Simulation summary

| crystal | space group | method | energy of formation [eV/atom] |
|---|---|---|---|
| Si5GeN8 | I-4, No. 82 | DFT (PBEsol) | -0.96 |